Compound & Space group & System & Theory & Remark & ¹⁴N HFC principal value Aii (lowest in magnitude) [MHz] & Nitrogen-14 hyperfine interaction tensor eigenvalue with the middle absolute value [MHz] & A(¹⁴N) principal value (largest in magnitude) [MHz] & Core polarisation term of the ¹⁴N isotropic HFCC [MHz] \\
\hline
wurtzite AlN & P63mc & Mo on Al's site, charge 0, spin 1/2, about Cs symmetry, nucleus: N with 3 Al at 1.87 to 1.89 Å and 1 Mo at 1.98 Å, 1.98 Å from the atom with the most spin, mean of 2 alike & HSE & the ground state is unsure & 3.23 & -3.67 & -4.50 & -1.72 \\